Mo3O4 [I41/amd] by HSE06 → mean altermagnetic splitting in HSE06 0.046 eV